Computed values

PBEsol predicts that manganese substituting for vanadium (Mn(V)) in Ti2VFe (space group P4/mmm) (1 of 8 replaced) has an energy of substitution of -0.9 eV.

r2SCAN gives Hf6Ta4Ga5Ge (space group C2) (middle pair) a minimum distance between the two germanium atoms of 4.122 Å.

HSE06 gives a (10-10) slab of RhPdAs (ca. 11 Å thick, in the ordered crystal's own setting) a theoretical bandgap of 0.0 eV.

r²SCAN+SOC predicts that IrRh2Pt (space group P4/mmm) has an enthalpy of formation of -0.1 eV/atom.

HSE06 gives rocksalt scandium monoselenide (110) (slab thickness = 15.3 Å) a D(E) averaged from about 0.2 eV below to about 0.2 eV above E_F of 0.504 states/eV per atom.

PBEsol gives a neutral vacant scandium site (VSc) (site 1 of 4) in Sc4GaAl2N7 (space group Cm) (supercell size: 28 atoms, reference: pure elements) (remark: doubtful) a formation energy E_f of 9.5 eV.

PBEsol gives ordered ZrPtSn0.25Ge0.25Si0.5 (space group Pm) an enthalpy of formation of -1.0 eV/atom.

HSE06 gives a neutral vacant oxygen site (VO) in HNiOF (space group R3m) (supercell size: 28 atoms, reference: pure elements) (remark: doubtful: it includes the strain energy of another functional's geometry) a formation energy E_f of 3.9 eV.

SCAN predicts that NbAl2 (space group P2/m) has a D(E) averaged from about 0.4 eV below to about 0.4 eV above E_F of 0.400 states/eV per atom.

r2SCAN predicts that carbon substituting for nitrogen (CN) in Sc3N2 (space group P-3m1) (1 of 14 replaced) has an energy of substitution of 2.4 eV.

MACE-MPA-0 (machine-learned potential) predicts that BaMgPdAl (space group R3m) has an elastic constant C44 of 14.95 GPa, a polycrystalline Poisson's ratio ν (Hill average) of 0.275, a longitudinal wave velocity of the polycrystalline aggregate of 3.479 km s⁻¹, a transverse sound velocity v_t of the polycrystalline aggregate of 1.937 km s⁻¹ and a Debye temperature Θ_D from the average sound velocity of 211.1 K.

PBEsol gives Ga substituting for Zn (site 2 of 3) in ScHf2Zn9 (space group C2/m) (1 in 27) an energy of substitution of -0.1 eV.

PBEsol gives YNi4GaAl2 (11-20) (space group R-3m) (slab thickness = 10.0 Å) a D(E) averaged from about 0.2 eV below to about 0.2 eV above E_F of 0.585 states/eV per atom.

HSE06 gives the (0001) surface of MoIr3 (space group P63/mmc) (8.7 Å film) a D(E) averaged from about 0.2 eV below to about 0.2 eV above E_F of 0.513 states/eV per atom.

HISS predicts that a neutral Hf vacancy (site 2 of 3) in Hf5In3 (space group Cmmm) (32-atom cell) has a D(E) averaged from about 0.4 eV below to about 0.4 eV above E_F of 0.614 states/eV per atom.

rev-vdW-DF2 predicts that CaPtSiGe2 (space group I4mm) has a D(E) averaged from about 0.4 eV below to about 0.4 eV above E_F of 0.333 states/eV per atom.